[rev-vdW-DF2] otherwise H-covered Si(110), band of the wag of SiH2 bonded to Ge and Si (one mode per cell) at the reacting site after the step Si2H6(g) → Si2H5* + H* (at two bonded surface atoms (bare Ge and bare Ge)), 1.3 nm² cell (remark: not checked against measurements; the product may have lower forms): out-of-plane IR intensity per cell = 71 km/mol
[r2SCAN+rVV10] amorphous SiO2 with 4.1 Si-CH3 per nm², band of the rock of CH3 bonded to Si (mixed with the motion of the slab's own bonds; the higher in wavenumber of 2 such; 11 modes per cell), 1.5 nm² cell (remark: not checked against measurements; one small patch, and a learned potential made the glass; less sure, as it couples to atoms that were held): out-of-plane IR intensity per cell = 140 km/mol